HSE06 predicts that Ba2ZnN2 (space group I4/mmm) has a computed energy gap of 1.2 eV.